DFT results

crystal	space group	theory	ΔH_f [eV atom⁻¹]	expt.
SrPbHgO2Cl2	Cm	PBEsol	-1.6	-
coesite (silica)	-	HSE06	-2.9	formation enthalpy -906.31 kJ/mol (coesite, 298 K)